Relaxed structures from a DFT study of interstitial O near the interface of amorphous Al2O3 on amorphous SiO2

They can include metastable forms and reference structures, such as a clean host or a free molecule. Learned potentials proposed many of the starting structures, and made any amorphous part.

A periodic cell (Al52O149Si35, charge -1, net moment 1 μB), relaxed in HSE06:
236
Lattice="11 0 0 0 11 0 0 0 24.3453" pbc="T T T"
Al 2.44 8.449 0.112
Al 5.352 0.947 0.171
Al 2.545 2.911 0.176
O 2.915 6.254 0.236
Si 7.184 7.388 0.237
O 4.26 8.595 0.329
O 1.12 1.926 0.445
Si 8.948 5.121 0.433
O 4.102 2.144 0.552
Al 6.034 4.796 0.575
O 2.555 10.219 0.742
Al 1.073 0.173 0.838
Al 10.565 2.769 0.887
O 7.682 4.329 1.135
O 9.441 1.544 1.194
O 6.125 6.52 1.169
O 8.129 8.293 1.244
Al 9.89 7.741 1.284
O 9.597 6.009 1.661
O 1.909 7.938 1.728
O 5.176 0.152 1.769
O 2.663 3.722 1.794
Al 4.094 9.748 1.801
Al 2.41 6.247 1.952
O 5.465 4.092 2.06
Al 4.191 2.952 2.212
O 10.952 3.538 2.424
Al 8.518 1.267 2.583
O 10.575 8.507 2.646
O 0.721 10.812 2.559
O 5.7 8.546 2.712
Al 7.39 9.107 2.784
O 7.516 10.836 2.789
Al 5.431 6.793 2.889
Al 7.145 4.102 2.987
Al 10.337 5.125 3.039
O 1.217 5.52 3.025
Al 1.354 9.13 2.952
O 7.095 2.264 3.112
Al 1.538 3.667 3.241
O 3.709 6.418 3.195
Al 5.923 0.859 3.28
O 3.158 9.718 3.304
O 4.441 1.993 3.651
O 8.76 4.379 3.689
Al 0.348 0.829 3.948
O 1.667 1.978 3.926
O 6.377 5.627 3.871
O 9.638 1.347 3.957
O 8.351 8.352 4.017
O 2.806 4.046 4.446
O 10.148 6.258 4.354
Al 10.212 7.987 4.362
O 1.017 8.494 4.584
O 5.547 10.78 4.646
Al 2.995 5.748 4.808
Al 3.907 10.138 4.854
Al 3.173 2.288 5
Al 9.427 2.361 5.399
O 10.869 3.343 5.394
Al 9.099 5.182 5.367
O 0.239 10.861 5.467
O 2.996 0.468 5.62
Al 6.198 5.955 5.688
Al 7.853 8.207 5.727
O 4.388 5.74 5.833
O 6.066 7.779 5.786
O 3.588 8.68 5.808
O 8.364 3.615 6.035
O 7.965 6.386 6.025
Al 1.892 8.261 6.069
O 7.947 10.023 6.084
O 1.953 6.514 6.192
O 9.788 8.368 6.154
Al 6.473 10.987 6.189
O 6.547 1.629 6.544
Al 9.664 10.384 6.455
Al 1.583 0.11 6.599
O 9.506 1.212 6.712
O 3.516 2.928 6.676
O 10.238 5.454 6.762
O 6.075 4.561 6.921
Al 10.973 3.921 7.02
Al 7.069 3.136 7.091
Al 4.893 8.287 7.055
Al 4.327 4.532 7.242
O 5.499 9.995 7.179
O 1.609 9.495 7.397
O 1.253 1.429 7.704
O 1.54 4.2 7.679
Al 9.75 6.859 7.682
Al 1.823 5.901 7.959
Al 2.513 2.784 8.241
O 10.012 10.484 8.216
Al 10.479 1.299 8.321
O 10.092 3.097 8.346
O 3.569 5.856 8.333
O 0.405 6.933 8.479
O 6.076 7.787 8.507
O 8.757 8.067 8.564
O 3.916 8.838 8.619
O 8.566 5.671 8.725
O 7.296 3.263 8.886
O 4.239 3.569 8.932
Al 5.591 9.623 8.901
Al 2.351 9.415 9.056
Al 7.468 6.982 9.193
Al 8.895 4.03 9.267
Al 8.902 9.633 9.288
O 7.218 10.126 9.482
O 5.021 0.124 9.713
Al 5.788 3.557 9.806
O 1.927 2.754 9.936
O 2.374 10.886 10.011
Al 3.72 5.352 10.122
O 1.748 5.479 10.067
O 10.836 1.064 10.161
Al 0.604 6.872 10.264
O 1.83 8.2 10.323
O 5.577 5.186 10.434
Al 6.628 0.525 10.522
O 8.268 1.167 10.743
Al 1.57 1.286 10.831
O 9.643 4.142 10.827
O 9.568 9.885 10.858
O 5.949 2.284 11.032
O 7.459 6.966 10.996
O 10.133 7.26 11.043
O 4.018 6.896 11.116
Al 3.977 10.837 11.115
Si 9.642 0.446 11.152
Al 1.532 3.997 11.254
Si 2.905 7.989 11.609
O 3.285 4.251 11.681
Al 5.717 6.476 11.798
O 3.603 9.349 11.899
Si 8.838 7.173 11.97
O 5.762 10.839 11.965
O 3.091 1.057 12.059
O 0.906 2.435 12.181
O 7.505 3.933 12.231
Si 9.076 4.332 12.317
O 0.752 5.104 12.408
Si 6.476 2.768 12.533
O 10.083 0.748 12.675
O 1.95 7.398 12.753
O 8.986 5.836 12.865
O 5.942 7.774 12.962
O 8.483 8.329 13.043
O 5.06 5.437 13.199
Si 10.732 2.102 13.287
O 5.233 3.346 13.333
Si 3.786 4.217 13.289
O 7.036 1.523 13.398
O 9.731 3.343 13.391
Si 6.069 0.212 13.51
Si 1.482 6.016 13.506
Si 3.255 1.291 13.688
Si 7.069 8.429 13.869
O 3.026 2.852 13.98
O 2.796 5.29 14.095
O 4.674 0.664 14.176
O 6.795 9.998 14.239
O 2.168 0.353 14.442
O 0.446 6.452 14.658
O 0.091 1.778 14.822
O 7.206 7.73 15.324
Si 1.056 0.711 15.551
O 0.294 10.403 16.085
Si 10.904 6.577 16.152
O 10.321 8.06 16.445
O 9.72 5.516 16.476
O 1.752 1.382 16.821
Si 6.899 7.894 16.89
O 1.121 6.305 17.171
O 5.399 7.381 17.214
Si 10.722 9.413 17.223
O 7.122 9.474 17.315
O 8.148 1.265 17.617
O 1.697 3.796 17.691
O 7.759 6.789 17.699
Si 8.818 5.588 17.823
O 3.223 8.399 17.938
O 8.182 4.08 18.02
O 9.49 10.089 18
Si 1.862 2.271 18.131
Si 7.993 10.655 18.059
Si 1.849 5.314 18.192
O 3.406 5.758 18.18
Si 4.22 7.164 18.264
O 0.743 9.053 18.414
Si 8.024 2.577 18.63
O 3.312 2.03 18.814
O 9.756 6.122 19.036
Si 2.218 9.046 19.014
O 0.772 1.781 19.248
O 6.56 2.332 19.306
O 2.632 10.555 19.312
O 7.318 10.796 19.534
O 1.142 5.361 19.662
O 4.708 7.237 19.823
Si 3.358 0.845 19.918
O 9.095 2.47 19.863
O 4.86 0.462 20.22
Si 6.379 0.96 20.172
Si 10.707 5.794 20.302
O 2.358 8.142 20.354
Si 0.847 1.442 20.845
O 9.8 4.721 21.09
Si 3.682 7.512 21.059
O 2.443 1.32 21.192
O 0.082 0.118 21.33
Si 9.598 3.159 21.255
O 0.017 6.87 21.433
O 0.075 2.609 21.643
O 6.718 1.229 21.69
O 3.39 6.196 21.939
O 4.375 8.611 22.014
O 10.001 9.025 22.204
O 8.53 2.882 22.433
Si 10.238 10.559 22.613
Si 0.071 7.895 22.671
O 8.832 0.313 22.826
Si 7.764 1.515 22.868
O 1.591 8.347 22.978
O 2.558 4.024 23.242
Si 3.469 5.342 23.313
Si 5.103 9.102 23.339
O 5.166 10.671 23.394
O 6.53 8.331 23.488
O 5.013 4.904 23.579
O 8.073 6.206 23.886
O 0.02 10.546 24.005
O 10.537 7.381 24.102
O 6.874 1.705 24.195
O 10.053 4.133 24.249

A periodic cell (Al52O149Si35, charge -1, net moment 1 μB), relaxed in HSE06:
236
Lattice="11 0 0 0 11 0 0 0 24.3453" pbc="T T T"
Al 5.365 1.038 0.134
Al 2.379 8.467 0.056
Al 2.494 2.938 0.163
O 2.889 6.36 0.237
Si 7.117 7.436 0.282
O 1.035 1.984 0.38
Si 8.882 5.174 0.444
O 4.185 8.741 0.35
O 4.07 2.182 0.51
Al 5.99 4.846 0.617
O 2.396 10.335 0.589
Al 0.888 0.245 0.773
Al 10.5 2.829 0.876
O 9.424 1.556 1.197
O 7.637 4.376 1.171
O 6.054 6.568 1.205
Al 9.84 7.787 1.256
O 8.085 8.336 1.262
Al 3.85 10.043 1.618
O 5.149 0.234 1.741
O 9.547 6.063 1.66
O 1.869 8.042 1.698
O 2.633 3.708 1.784
Al 2.384 6.365 1.969
O 5.426 4.114 2.088
Al 4.163 2.958 2.194
O 10.902 3.57 2.418
O 0.626 10.884 2.509
Al 8.501 1.291 2.596
O 10.527 8.551 2.618
O 7.488 10.86 2.808
O 1.166 5.562 2.921
O 5.77 8.507 2.913
Al 7.392 9.116 2.856
Al 1.265 9.211 2.906
Al 7.122 4.138 3.029
Al 10.304 5.172 3.023
Al 5.415 6.815 2.954
O 7.078 2.295 3.115
Al 1.508 3.727 3.205
O 3.67 6.472 3.23
O 3.062 9.919 3.17
Al 5.922 0.886 3.297
O 4.405 2.01 3.644
O 8.746 4.424 3.712
Al 0.324 0.898 3.926
O 1.642 2.039 3.899
O 6.344 5.626 3.928
O 9.611 1.397 3.967
O 8.369 8.349 4.058
O 2.746 4.114 4.445
O 10.188 6.279 4.371
Al 10.208 8.017 4.355
O 1.021 8.522 4.522
Al 3.841 10.315 4.688
O 5.526 10.845 4.703
Al 3.025 5.786 4.856
Al 3.138 2.369 4.996
Al 9.417 2.39 5.425
O 10.852 3.383 5.422
Al 9.153 5.204 5.4
O 0.257 10.906 5.426
O 2.976 0.564 5.592
O 3.561 8.825 5.585
Al 6.231 5.951 5.765
Al 7.926 8.217 5.795
O 4.419 5.727 5.859
O 7.998 6.386 6.022
O 6.12 7.756 6.045
Al 1.888 8.332 6.013
O 8.379 3.652 6.082
O 9.839 8.484 6.106
O 7.944 10.052 6.078
O 2.01 6.598 6.225
Al 6.478 0.014 6.274
Al 9.677 10.389 6.42
Al 1.58 0.162 6.575
O 6.566 1.667 6.576
O 9.518 1.219 6.71
O 3.518 2.977 6.672
O 10.304 5.488 6.8
Al 4.779 8.544 6.822
O 6.104 4.591 7.021
Al 10.994 3.921 7.063
Al 7.1 3.159 7.153
Al 4.345 4.543 7.296
O 1.668 9.547 7.348
O 5.638 9.966 7.343
O 1.242 1.468 7.679
O 1.557 4.225 7.715
Al 9.876 6.757 7.9
Al 1.859 5.93 8.005
O 10.006 10.472 8.192
Al 10.485 1.276 8.315
Al 2.533 2.791 8.252
O 10.114 3.074 8.382
O 3.582 5.817 8.397
O 3.939 8.661 8.355
O 8.761 8.033 8.526
O 0.494 6.926 8.637
O 8.707 5.611 8.824
O 7.331 3.247 8.954
O 4.253 3.529 8.955
Al 2.491 9.403 8.993
Al 5.54 9.489 9.143
Al 8.881 9.631 9.255
Al 8.951 3.95 9.382
Al 7.693 6.924 9.399
O 6.147 7.735 9.529
O 7.231 10.156 9.506
O 5.116 0.323 9.581
Al 5.8 3.586 9.836
O 1.915 2.695 9.934
O 2.458 10.943 9.86
O 10.839 0.992 10.152
Al 3.725 5.309 10.186
O 1.793 5.408 10.171
O 1.95 8.308 10.284
O 5.604 5.214 10.421
Al 6.672 0.611 10.467
Al 0.836 6.92 10.524
Al 1.558 1.201 10.786
O 8.304 1.204 10.78
O 4.206 9.204 10.815
O 9.541 9.839 10.834
O 9.729 4.064 10.924
Al 4.07 10.941 10.931
O 7.748 6.731 11.141
O 10.268 7.228 11.14
Si 9.641 0.391 11.155
O 5.927 2.428 11.158
Al 1.515 3.897 11.246
O 4.016 6.792 11.215
Al 5.837 6.935 11.202
Si 3.092 8.113 11.541
O 3.312 4.079 11.675
O 5.765 10.976 11.912
O 3.052 0.846 12.063
Si 9.034 7.061 12.127
O 0.929 2.284 12.182
O 7.577 4.01 12.34
O 1.796 7.142 12.31
Si 9.168 4.275 12.423
Si 6.414 2.986 12.639
O 0.83 4.806 12.597
O 10.092 0.626 12.688
O 6.006 7.786 12.746
O 3.152 9.03 12.902
O 9.273 5.752 13.043
O 8.574 8.235 13.135
Si 10.753 1.976 13.292
Si 3.674 4.005 13.269
O 9.728 3.183 13.442
O 5.277 3.873 13.38
Si 1.581 5.946 13.416
Si 6.077 0.262 13.469
O 6.845 1.7 13.529
Si 3.231 1.055 13.685
Si 7.069 8.427 13.748
O 3.092 2.649 13.962
O 3.008 5.316 13.964
O 6.897 10.031 14.06
O 4.653 0.496 14.19
O 2.138 0.202 14.489
O 0.695 6.499 14.643
O 0.119 1.695 14.833
O 6.997 7.748 15.218
Si 1.061 0.648 15.595
Si 0.036 6.558 16.1
O 0.273 10.393 16.185
O 9.869 5.46 16.38
O 10.385 8.012 16.402
O 1.81 1.379 16.799
Si 6.887 7.856 16.808
O 1.213 6.309 17.169
O 5.439 7.317 17.28
Si 10.719 9.336 17.258
O 7.135 9.429 17.259
O 7.835 6.727 17.475
O 8.215 1.19 17.567
O 1.719 3.796 17.682
Si 8.896 5.541 17.681
O 8.263 4.026 17.887
O 3.255 8.368 17.954
Si 8.001 10.593 18.036
Si 1.876 2.267 18.112
O 9.472 9.96 18.054
Si 1.885 5.304 18.212
O 3.446 5.729 18.265
Si 4.252 7.142 18.317
O 0.746 8.967 18.437
Si 8.063 2.537 18.531
O 3.314 2.037 18.819
O 9.769 6.104 18.934
Si 2.229 9.021 19.006
O 0.77 1.759 19.203
O 6.57 2.308 19.16
O 2.615 10.546 19.259
O 7.295 10.782 19.493
O 1.134 5.355 19.656
O 9.09 2.455 19.803
Si 3.345 0.825 19.891
O 4.735 7.264 19.875
Si 6.361 0.977 20.085
O 4.854 0.443 20.161
Si 10.68 5.802 20.239
O 2.364 8.149 20.364
Si 0.829 1.439 20.805
O 9.754 4.732 21.008
Si 3.683 7.542 21.085
O 2.419 1.279 21.167
Si 9.599 3.168 21.181
O 0.016 0.147 21.298
O 10.959 6.878 21.38
O 6.661 1.348 21.595
O 0.089 2.649 21.566
O 3.381 6.231 21.959
O 4.324 8.665 22.05
O 9.932 9.028 22.12
O 8.559 2.884 22.376
Si 10.133 10.561 22.542
Si 10.995 7.905 22.619
O 8.71 0.294 22.715
Si 7.721 1.559 22.776
O 1.511 8.364 22.937
O 2.497 4.098 23.27
Si 3.434 5.394 23.342
Si 5.065 9.179 23.357
O 5.152 10.748 23.378
O 6.466 8.381 23.53
O 4.965 4.936 23.622
O 7.985 6.247 23.91
O 10.855 10.556 23.964
O 6.87 1.787 24.122
O 10.453 7.413 24.058
O 9.973 4.182 24.24

A periodic cell (Al52O149Si35, charge -2), relaxed in HSE06:
236
Lattice="11 0 0 0 11 0 0 0 24.3453" pbc="T T T"
Al 2.291 8.946 0.035
Al 2.523 2.817 0.067
Al 5.352 0.98 0.17
O 0.945 2.037 0.235
O 2.966 6.119 0.24
Si 7.148 7.502 0.193
O 4.131 8.825 0.31
Si 8.892 5.268 0.428
O 2.295 10.613 0.429
O 4.15 2.199 0.512
Al 5.98 4.874 0.545
Al 0.751 0.331 0.738
Al 10.495 2.922 0.821
O 7.633 4.442 1.106
O 6.08 6.62 1.09
O 9.477 1.595 1.181
O 8.089 8.419 1.192
Al 9.86 7.848 1.264
O 2.558 3.607 1.649
O 1.842 8.167 1.573
O 5.237 0.151 1.744
O 9.495 6.141 1.682
Al 2.349 6.477 1.814
Al 4.364 9.644 1.938
O 5.394 4.238 2.047
Al 4.13 3.066 2.178
O 10.87 3.645 2.378
O 0.637 10.958 2.497
Al 8.491 1.403 2.564
O 10.517 8.623 2.625
O 5.698 8.604 2.669
O 1.175 5.623 2.793
Al 5.418 6.808 2.793
Al 7.412 9.209 2.781
O 7.531 10.941 2.824
Al 1.294 9.278 2.917
O 7.05 2.382 3.044
Al 7.135 4.231 2.992
Al 10.296 5.246 3.034
O 3.689 6.591 3.019
Al 1.519 3.802 3.071
O 3.134 9.836 3.169
Al 5.903 0.952 3.275
O 4.42 2.029 3.558
O 8.745 4.489 3.703
O 6.386 5.763 3.822
Al 0.272 1.005 3.86
O 9.587 1.577 3.937
O 1.55 2.189 3.937
O 8.246 8.378 4.009
O 2.954 4.128 4.124
O 10.204 6.357 4.384
Al 10.236 8.105 4.365
Al 3.06 5.831 4.606
O 0.992 8.702 4.561
O 5.479 10.813 4.617
Al 3.776 10.288 4.757
Al 3.155 2.447 4.878
O 0.171 0.1 5.371
Al 9.424 2.534 5.423
Al 9.191 5.29 5.448
O 2.982 0.685 5.477
O 10.764 3.661 5.5
O 4.462 5.75 5.622
Al 6.234 6.045 5.707
O 1.924 6.505 5.666
O 3.52 8.813 5.689
Al 7.913 8.286 5.783
O 7.961 6.462 5.915
O 9.759 8.676 6.002
O 8.329 3.735 6.072
Al 1.79 8.187 6.122
O 7.859 10.133 6.09
Al 6.4 0.081 6.183
O 6.091 7.814 6.254
Al 1.549 0.367 6.434
O 6.433 1.754 6.395
Al 9.628 10.488 6.365
O 3.46 3.117 6.574
O 9.456 1.327 6.696
O 6.079 4.66 6.949
O 10.144 5.65 6.998
Al 4.671 8.57 6.957
Al 7.025 3.195 7.063
Al 4.314 4.686 7.093
Al 10.973 4.127 7.167
O 1.713 9.862 7.18
O 5.455 10.139 7.285
O 1.214 1.637 7.604
O 1.566 4.385 7.788
O 1.63 7.692 7.931
O 9.97 10.51 8.149
Al 10.464 1.346 8.236
Al 2.527 2.92 8.167
O 3.731 6.042 8.163
O 10.101 3.147 8.433
Al 1.854 6.022 8.425
Al 9.675 6.524 8.412
O 3.984 8.859 8.634
Al 2.226 9.177 8.727
O 8.614 7.912 8.78
O 7.266 3.079 8.869
O 4.278 3.684 8.908
Al 5.635 9.739 9.018
O 8.422 5.482 9.118
Al 8.829 9.632 9.194
O 7.271 10.48 9.232
O 0.14 6.202 9.318
Al 8.841 3.792 9.488
Al 7.279 6.72 9.7
Al 5.827 3.581 9.766
Al 4.128 5.588 9.848
O 2.095 2.618 9.889
O 6.121 8.157 9.85
O 2.204 10.614 9.903
O 5.047 0.138 10.013
O 5.926 5.35 9.966
O 10.844 1.069 10.081
O 2.338 5.363 10.116
Al 6.766 0.623 10.57
Al 1.515 1.192 10.716
O 8.352 1.435 10.716
O 1.904 7.928 10.725
O 9.407 9.982 10.798
Al 0.625 6.663 10.919
Al 3.669 10.588 10.888
O 9.564 4.062 11.049
Si 9.626 0.524 11.079
O 5.936 2.494 11.229
Al 1.887 3.931 11.152
O 4.314 6.748 11.314
O 7.578 7.053 11.453
O 10.261 7.489 11.553
Al 5.815 7.868 11.604
O 4.047 9.111 11.737
Si 3.12 7.779 11.77
O 3.434 3.86 11.928
O 2.847 0.665 12.038
O 6.612 10.645 12.026
O 0.986 2.52 12.097
O 1.065 5.394 12.238
Si 8.945 7.215 12.381
Si 9.079 4.322 12.547
O 10.166 0.793 12.586
O 7.506 4.036 12.614
Si 6.359 2.97 12.775
O 9.196 5.805 13.143
Si 10.859 2.112 13.221
O 2.511 7.332 13.209
O 5.976 8.093 13.306
Si 6.323 0.147 13.507
O 9.885 3.338 13.54
Si 3.654 3.724 13.493
O 8.61 8.337 13.49
Si 3.256 0.764 13.636
O 6.831 1.683 13.629
Si 1.733 5.963 13.639
O 5.251 3.749 13.67
O 4.722 0.169 13.806
O 3.161 2.299 14.105
O 2.791 4.887 14.243
Si 7.186 8.582 14.222
O 2.227 10.89 14.524
O 7.035 10.174 14.576
O 0.365 1.676 14.685
O 0.613 6.308 14.736
Si 1.128 0.544 15.524
O 7.22 7.773 15.608
O 0.139 10.435 16.122
Si 10.989 6.477 16.211
O 9.723 5.508 16.5
O 10.479 7.988 16.468
O 1.897 1.225 16.753
Si 6.869 7.811 17.16
O 1.143 6.116 17.27
Si 10.705 9.374 17.255
O 5.403 7.165 17.36
O 8.185 1.147 17.683
O 1.611 3.596 17.749
O 6.987 9.378 17.658
Si 8.872 5.515 17.886
O 7.797 6.713 17.897
O 3.106 8.072 17.877
O 8.261 3.993 18.01
Si 1.863 2.057 18.11
O 9.416 9.898 18.055
Si 7.971 10.575 18.228
Si 1.845 5.096 18.288
O 3.421 5.494 18.285
Si 4.17 6.94 18.342
O 0.782 9.155 18.422
Si 8.058 2.504 18.639
O 3.288 1.922 18.869
Si 2.269 8.935 18.942
O 0.76 1.406 19.128
O 9.845 5.99 19.09
O 2.981 10.355 19.086
O 6.554 2.323 19.237
O 7.388 10.858 19.725
O 1.167 5.165 19.761
Si 3.408 0.669 19.892
O 9.094 2.398 19.897
O 4.628 7.178 19.883
Si 6.399 1.05 20.248
O 4.911 0.485 20.331
O 2.3 8.131 20.343
Si 10.743 5.647 20.394
Si 0.805 1.227 20.76
O 2.363 0.912 21.119
Si 3.6 7.514 21.109
O 9.776 4.612 21.17
Si 9.72 3.027 21.27
O 10.815 0.123 21.356
O 0.28 2.604 21.397
O 0.08 6.734 21.5
O 6.716 1.58 21.703
O 3.316 6.198 21.957
O 4.283 8.668 22.009
O 9.952 8.886 22.108
O 8.901 2.546 22.566
Si 9.996 10.418 22.586
Si 0.07 7.843 22.667
O 8.492 10.99 22.734
Si 7.772 1.425 22.907
O 1.554 8.41 22.928
O 2.635 3.93 23.124
Si 3.478 5.285 23.295
Si 5.026 9.219 23.305
O 5.172 10.782 23.29
O 5.061 4.919 23.476
O 6.433 8.426 23.469
O 8.049 6.34 23.842
O 10.688 10.474 24.023
O 10.538 7.392 24.114
O 6.93 1.666 24.246
O 9.981 4.293 24.206

A periodic cell (Al52O149Si35, charge +2), relaxed in HSE06:
236
Lattice="11 0 0 0 11 0 0 0 24.3453" pbc="T T T"
Al 2.389 8.409 0.035
Al 5.367 1.013 0.118
Al 2.508 2.914 0.114
O 2.874 6.357 0.18
Si 7.123 7.428 0.248
O 4.182 8.732 0.339
O 1.051 1.964 0.363
Si 8.89 5.166 0.415
O 4.086 2.175 0.49
Al 5.994 4.835 0.575
O 2.346 10.297 0.588
Al 0.852 0.227 0.742
Al 10.527 2.821 0.833
O 7.642 4.361 1.139
O 9.483 1.529 1.201
O 6.066 6.555 1.179
Al 9.842 7.771 1.216
O 8.089 8.317 1.248
O 9.543 6.053 1.646
Al 3.809 10.042 1.577
O 5.124 0.204 1.725
O 1.862 7.993 1.683
O 2.629 3.7 1.751
Al 2.385 6.317 1.911
O 5.429 4.119 2.066
Al 4.168 2.953 2.159
O 10.902 3.554 2.401
O 0.606 10.859 2.493
Al 8.491 1.265 2.553
O 10.517 8.524 2.589
Al 7.408 9.095 2.821
O 7.48 10.839 2.777
O 1.181 5.538 2.933
Al 5.433 6.773 2.911
Al 1.257 9.191 2.851
Al 7.106 4.112 2.979
Al 10.323 5.161 2.979
O 5.815 8.45 2.983
O 7.079 2.277 3.094
Al 5.912 0.865 3.243
Al 1.514 3.683 3.172
O 3.684 6.429 3.166
O 3.06 9.871 3.155
O 4.396 1.99 3.612
O 8.741 4.419 3.674
Al 0.294 0.862 3.901
O 1.611 2.006 3.904
O 6.352 5.6 3.934
O 9.577 1.351 3.962
O 8.396 8.393 4.079
O 10.162 6.262 4.342
Al 10.194 8.003 4.31
O 2.755 4.064 4.411
O 0.968 8.558 4.5
Al 3.031 5.746 4.743
Al 3.851 10.284 4.655
O 5.533 10.836 4.669
Al 3.132 2.328 4.959
Al 9.101 5.18 5.337
Al 9.383 2.356 5.398
O 10.819 3.346 5.405
O 0.216 10.887 5.442
O 2.968 0.522 5.571
O 3.553 8.807 5.604
O 4.385 5.699 5.818
Al 6.196 5.929 5.76
Al 7.86 8.206 5.769
Al 1.872 8.328 5.942
O 8.351 3.638 6.038
O 7.981 6.385 6.013
O 1.979 6.583 6.083
O 7.958 10.021 6.11
Al 6.488 0.021 6.201
O 6.088 7.726 6.153
O 9.835 8.334 6.175
Al 9.673 10.432 6.428
Al 1.573 0.139 6.554
O 6.551 1.651 6.599
O 9.483 1.231 6.734
O 3.478 2.943 6.656
O 10.241 5.467 6.748
Al 4.721 8.533 6.871
Al 10.92 3.904 7.037
O 6.066 4.565 7.021
Al 7.098 3.151 7.135
Al 4.299 4.506 7.224
O 1.68 9.507 7.335
O 5.584 10.006 7.264
Al 9.846 6.976 7.542
O 1.248 1.422 7.696
O 1.494 4.208 7.665
Al 1.807 5.918 7.768
Al 2.467 2.778 8.225
O 10.096 10.475 8.177
Al 10.498 1.291 8.331
O 3.482 5.789 8.322
O 10.095 3.076 8.388
O 0.464 6.966 8.412
O 8.795 8.111 8.518
O 3.985 8.739 8.518
O 8.702 5.657 8.827
O 7.343 3.245 8.938
O 4.174 3.517 8.948
Al 2.41 9.376 8.992
Al 5.68 9.591 8.986
Al 8.938 9.704 9.233
Al 8.956 3.997 9.376
Al 7.785 7.005 9.386
O 7.299 10.296 9.382
O 6.185 7.815 9.511
Al 5.774 3.514 9.75
O 5.066 0.055 9.806
O 1.872 2.702 9.929
O 2.427 10.818 10.007
Al 3.582 5.168 10.077
O 10.833 0.995 10.181
O 1.661 5.408 10.171
Al 0.63 6.851 10.189
O 5.533 5.146 10.297
O 1.849 8.191 10.276
Al 6.678 0.57 10.574
Al 1.573 1.217 10.825
O 9.52 9.844 10.848
O 8.296 1.196 10.905
O 9.84 4.127 10.898
Al 5.7 6.77 10.896
O 3.922 6.762 11.037
O 5.898 2.362 11.096
O 10.249 7.231 11.133
Al 3.988 10.757 11.142
Si 9.655 0.394 11.208
O 7.693 6.831 11.168
Al 1.391 3.926 11.272
Si 2.884 7.912 11.557
O 3.228 4.105 11.655
O 3.777 9.178 11.81
O 3.091 0.902 12.122
O 7.607 3.999 12.119
Si 9.029 7.071 12.142
O 5.907 10.864 12.054
O 0.923 2.33 12.205
Si 9.188 4.274 12.377
Si 6.415 3.037 12.535
O 0.831 4.93 12.626
O 10.153 0.602 12.73
O 1.962 7.338 12.725
O 6.08 7.016 12.8
O 9.203 5.754 13.033
O 6.047 8.246 13.147
Si 3.676 4.028 13.234
O 5.294 3.988 13.206
O 8.619 8.292 13.159
Si 10.764 1.986 13.329
O 9.699 3.174 13.406
O 6.83 1.833 13.529
Si 6.159 0.362 13.569
Si 1.591 5.966 13.565
Si 3.28 1.082 13.75
O 3.194 2.675 13.994
O 3.035 5.302 14.004
O 4.703 0.475 14.241
Si 7.45 8.723 14.16
O 7.137 10.282 14.3
O 2.17 0.211 14.507
O 0.655 6.438 14.769
O 0.173 1.744 14.853
O 7.306 7.879 15.47
Si 1.081 0.659 15.626
Si 10.984 6.56 16.224
O 0.234 10.419 16.162
O 10.363 8.044 16.444
O 9.765 5.514 16.455
O 1.855 1.349 16.827
Si 6.932 7.897 17.074
O 5.444 7.313 17.231
O 1.147 6.293 17.29
Si 10.715 9.381 17.286
O 7.085 9.466 17.504
O 8.189 1.216 17.668
O 1.709 3.764 17.681
Si 8.876 5.532 17.82
O 7.827 6.761 17.755
O 3.237 8.318 17.892
O 8.219 4.039 17.971
Si 1.888 2.245 18.148
O 9.473 9.999 18.091
O 3.455 5.689 18.22
Si 8.014 10.649 18.204
Si 1.894 5.254 18.256
Si 4.242 7.109 18.278
O 0.765 9.021 18.431
Si 8.034 2.562 18.634
O 3.314 2.042 18.882
O 9.833 6.018 19.025
Si 2.262 9.014 18.969
O 0.762 1.717 19.209
O 2.709 10.525 19.19
O 6.545 2.341 19.258
O 1.203 5.26 19.729
O 7.37 10.862 19.682
O 4.746 7.252 19.825
Si 3.364 0.793 19.914
O 9.08 2.484 19.888
O 4.87 0.437 20.233
Si 6.353 1.029 20.206
Si 10.758 5.727 20.316
O 2.386 8.146 20.328
Si 0.815 1.367 20.805
Si 3.701 7.529 21.043
O 9.836 4.702 21.148
O 2.392 1.162 21.181
O 10.943 0.093 21.257
Si 9.635 3.137 21.273
O 0.043 6.864 21.386
O 0.117 2.571 21.615
O 6.595 1.466 21.715
O 3.383 6.216 21.911
O 4.339 8.634 22.029
O 9.902 8.97 22.129
O 8.624 2.829 22.49
Si 10.075 10.519 22.511
Si 0.02 7.89 22.609
O 8.636 0.218 22.686
Si 7.724 1.535 22.848
O 1.514 8.41 22.921
O 2.496 4.083 23.235
Si 3.433 5.378 23.285
Si 5.061 9.168 23.334
O 5.128 10.738 23.359
O 6.471 8.388 23.519
O 4.96 4.926 23.596
O 7.999 6.243 23.885
O 10.794 10.553 23.942
O 10.493 7.375 24.047
O 6.921 1.713 24.235
O 10.009 4.193 24.238
